Calculated properties

We ran LAK on a neutral missing Zr atom in cubic ZrCu₂Zn (space group Fm3̄m, no. 225) (cell size N_atoms = 32) and found that its density of states within about 0.4 eV of the Fermi energy is 0.462 states/eV per atom.
We ran r2SCAN on orthorhombic ordered Nb₃In₀.₂₅Al₀.₇₅ (space group Pmmm, no. 47) and found that its density of states within about 0.4 eV of the Fermi energy is 1.140 states/eV per atom.
When the neutral Ge self-interstitial in tetragonal Ca₂PdCu₄Ge₃ (space group P4̄m2, no. 115) (cell size N_atoms = 30) is calculated with r2SCAN, the density of states within about 0.4 eV of the Fermi energy is 0.360 states/eV per atom.
We ran HSE12s on a neutral missing Ta atom in tetragonal MgTa₂Pd₉ (space group P4/mmm, no. 123) (cell size N_atoms = 24) and found that its density of states within about 0.4 eV of the Fermi energy is 0.396 states/eV per atom.
When orthorhombic FeBiO₄ (space group Cmmm, no. 65) is calculated with r2SCAN, the density of states within about 0.4 eV of the Fermi energy is 0.124 states/eV per atom, the degree of spin polarisation around EF is 64.38 %, the G_VRH is 76.37 GPa, the Hill Young's modulus EH is 199.9 GPa, the maximum site-projected spin moment is 4.051 Bohr magnetons and the Voigt-Reuss-Hill Poisson ratio ν_VRH is 0.309.
When Sb substituting for In in InTe (space group Fm-3m) (3.7% Sb) is calculated with WC (remark: doubtful: the k-mesh, or the interpolation on it, may be too coarse), the density of states within about 0.4 eV of the Fermi energy is 0.503 states/eV per atom.
We ran HSE06 on Mg substituting for Ag (10-fold site) in LaAg9Zn3 (space group P-1) (1 in 18) and found that its density of states within about 0.4 eV of the Fermi energy is 0.351 states/eV per atom.
When Sn substituting for Al (site 4 of 4) in tetragonal IrCu₂Al₉ (space group P4/mmm, no. 123) (1/36 substitution) is calculated with vdW-DF-C09, the density of states within about 0.4 eV of the Fermi energy is 0.339 states/eV per atom.
We ran rev-vdW-DF2 on triclinic Ta₂NbMo₂S₁₀ (space group P1, no. 1) and found that its density of states within about 0.4 eV of the Fermi energy is 0.425 states/eV per atom.
When Ca substituting for Ti in 1T-TiS₂ (1/9 substitution) is calculated with rVV10, the density of states within about 0.4 eV of the Fermi energy is 0.307 states/eV per atom.
We ran HSE06 on a neutral missing Ag atom (site 4 of 4) in triclinic Ag₇Cu (space group P1̄, no. 2) (cell size N_atoms = 24) (remark: doubtful: the k-mesh, or the interpolation on it, may be too coarse) and found that its density of states within about 0.4 eV of the Fermi energy is 0.214 states/eV per atom.
When Ga substituting for Cd in hexagonal Mg₂Ag₃Cd₃ (space group P6̄m2, no. 187) (1/9 substitution) is calculated with r2SCAN, the density of states within about 0.4 eV of the Fermi energy is 0.266 states/eV per atom.
When Pt substituting for Ru in hexagonal Ru₃Rh (space group P6₃/mmc, no. 194) (1/18 substitution) is calculated with r2SCAN+rVV10, the density of states within about 0.4 eV of the Fermi energy is 0.913 states/eV per atom.
We ran PBEsol on Cd substituting for vanadium (site 1 of 3) in monoclinic V₅S₈ (space group C2/m, no. 12) (1/10 substitution) and found that its density of states within about 0.4 eV of the Fermi energy is 0.670 states/eV per atom, its degree of spin polarisation around EF is 11.58 %, its net spin magnetisation per cell is 3.561 Bohr magnetons and its maximum site-projected spin moment is 1.454 Bohr magnetons.
When hexagonal La₃Ga (space group P6₃/mmc, no. 194) is calculated with r2SCAN, the density of states within about 0.4 eV of the Fermi energy is 1.014 states/eV per atom.
We ran r2SCAN on hexagonal WTi₂C₂Si (space group P6₃/mmc, no. 194) and found that its density of states within about 0.4 eV of the Fermi energy is 0.439 states/eV per atom.